{"formula": "Au8Ti", "sg": "I4/mmm, no. 139", "case": "platinum on the gold site (Pt_{Au}) (next to 11 Au and 1 Ti), 1 in 24", "xc": "TM", "density of states within about 0.4 eV of the Fermi level [states/eV per atom]": 0.678}
{"formula": "La2MgSn8", "sg": "P4/mmm, no. 123", "case": "neutral hydrogen interstitial (H_{i}), 33-atom cell, from the pure elements", "xc": "BEEF-vdW", "remark": "doubtful: it includes the strain energy of another functional's geometry", "defect formation energy [eV]": 0.82}
{"formula": "TiMn2S6", "case": "neutral S vacancy (next to 2 Mn and 1 Ti) in a sheet, 27-atom cell, from the pure elements", "xc": "GGA-PBEsol", "defect formation energy [eV]": 1.60}
{"formula": "As2LaMgNi2", "sg": "P-3m1, no. 164", "case": "(11-20) face, 8.2 Å film", "xc": "LDA", "calculated band gap [eV]": 0.00}
{"formula": "Al3Ru2", "sg": "I4/mmm, no. 139", "case": "manganese on the aluminum site (Mn_{Al}) (next to 6 Al and 8 Ru), 1 in 15", "xc": "GGA-PBEsol", "density of states within about 0.4 eV of the Fermi level [states/eV per atom]": 0.345, "spin polarisation near the Fermi level [%]": 1.40, "net spin moment of the cell [μB]": 2.703, "largest spin moment on one atom [μB]": 2.829}
{"formula": "HIOPb", "sg": "C2/m, no. 12", "case": "ultrathin sheet, 1 layer", "xc": "rVV10", "ionization potential [eV]": 5.86}
{"formula": "AgCu3", "sg": "P4/nmm, no. 129", "case": "(100) face, 8.2 Å film", "xc": "vdW-DF3-opt2", "density of states within about 0.2 eV of the Fermi level [states/eV per atom]": 0.329}
{"formula": "In2MgRh", "sg": "Cmcm, no. 63", "xc": "LDA", "density of states within about 0.2 eV of the Fermi level [states/eV per atom]": 0.361}